| Crystal | System | Method | Remark | Result |
|---|---|---|---|---|
| α-cristobalite SiO2(101) with 4.9 F per nm² | etch step (*O)3SiF + FNO(g) → (*O)2SiF2 + *ONO (FNO breaking the Si-O back bond), 1.63 nm² cell | transition-state theory on HSE06-D3(BJ)//r2SCAN+rVV10 with a ωB97M-V cluster correction | r2SCAN+rVV10 missed its lab check on barriers; a lower path may exist | log10 of the elementary-step rate per free surface site in s⁻¹ from the gas at p = 1 Torr and T = 25 °C -8.0; log10 of the elementary-step rate per free surface site in s⁻¹ from the gas at p = 1 Torr and T = 250 °C -4.0; log10 of the elementary-step rate per free surface site in s⁻¹ from the gas at p = 1 Torr and T = 600 °C -1.7; log10 of the forward rate constant (s⁻¹) at 25 °C, starting from the adsorbed reactant -0.4; log10 of the forward rate constant (s⁻¹) at 250 °C, starting from the adsorbed reactant 4.5 |
| otherwise H-passivated Si(111) surface | reaction GeCl4(g) → GeCl3* + Cl* (dissociative adsorption) at two neighbouring top atoms (bare Si and bare Si), surface supercell of 1.15 nm² | transition-state theory on HSE06-D3(BJ)//r2SCAN+rVV10 | r2SCAN+rVV10 missed its lab check on barriers | common logarithm of the barrier-crossing frequency per free site, in s⁻¹, from the gas at 1 Torr and 600 °C 4.2; common logarithm of the barrier-crossing frequency per free site, in s⁻¹, from the gas at 1 Torr and 800 °C 4.0; common logarithm of the barrier-crossing frequency per free site, in s⁻¹, from the gas at 1 Torr and 1000 °C 3.9; base-10 logarithm of the rate constant (s⁻¹) at 400 °C, with the adsorbed state as the initial state 11.6; base-10 logarithm of the rate constant (s⁻¹) at 600 °C, with the adsorbed state as the initial state 11.9; base-10 logarithm of the rate constant (s⁻¹) at 800 °C, with the adsorbed state as the initial state 12.1 |
| H-covered 4H-SiC(11-20) | reaction SiH2(g) + H* → SiH3* (insertion in a surface bond) at a surface Si atom, 1.07 nm² cell | transition-state theory on ωB97M-V//r2SCAN+rVV10 with a CCSD(T) cluster correction | not checked against measurements; a structure isn't fully relaxed | common logarithm of the barrier-crossing frequency per free site, in s⁻¹, from the gas at 1 Torr and 1100 °C 4.6; common logarithm of the barrier-crossing frequency per free site, in s⁻¹, from the gas at 1 Torr and 1350 °C 4.4; common logarithm of the barrier-crossing frequency per free site, in s⁻¹, from the gas at 1 Torr and 1600 °C 4.2 |
| Si3N4 (amorphous, surface F: 4.3 nm⁻², surface NH: 4.3 nm⁻²) | etch step (*N)2SiF2 + CF4(g) → (*N)SiF3 + *N(CF3) (CF4 breaking the Si-N back bond; once the site has reacted with 1 HF), at the silicon atom that originally has 1.58 and 1.58 Å Si-F bonds and 1.72 and 1.74 Å Si-N bonds, losing the 1.72 Å bond, 1.16 nm² per cell | transition-state theory on r2SCAN+rVV10 | this method missed its lab check on barriers; its edge-sharing tetrahedra may be unusually reactive; one patch of a glass that a learned potential made; one site of one small amorphous model; the surface is metastable, as it has a lower form | log10 of the elementary-step rate per free surface site in s⁻¹ from the gas at p = 1 Torr and T = 25 °C -52.4; log10 of the elementary-step rate per free surface site in s⁻¹ from the gas at p = 1 Torr and T = 250 °C -29.1; log10 of the elementary-step rate per free surface site in s⁻¹ from the gas at p = 1 Torr and T = 600 °C -16.5; log10 of the forward rate constant (s⁻¹) at 25 °C, starting from the adsorbed reactant -47.4; log10 of the forward rate constant (s⁻¹) at 250 °C, starting from the adsorbed reactant -22.1; log10 of the forward rate constant (s⁻¹) at 600 °C, starting from the adsorbed reactant -8.7 |